Computed values

r²SCAN gives In$_4$Rh$_6$TiHf [Amm2, No. 38] (biaxial ε$_∥$ = +1%, (001) plane) a maximum first-shell bond length around rhodium of 3.473 Å and a (001) out-of-plane strain of -1.090 %.
r²SCAN predicts that Rh$_2$Mn$_2$Ba$_2$As$_3$P [C2, No. 5] (at 1.5 gigapascals) has a maximum first-shell bond length around rhodium of 2.384 Å and a volume change of -1.771 %.
r²SCAN gives Pt$_4$Rh$_3$ [Immm, No. 71] (at 2 gigapascals) a maximum first-shell bond length around rhodium of 2.790 Å and a volume change of -0.709 %.
r²SCAN gives Sn$_2$Rh$_3$CoSc$_2$ [Fmmm, No. 69] a maximum first-shell bond length around rhodium of 3.035 Å.